compound	symmetry	functional	linear dichroism in O K-edge XAS [Mb]	BSE core-exciton binding energy of the first O K-edge peak [eV]
Ca₂F₂O₂	P2₁/m	BSE on r2SCAN	15.89	4.9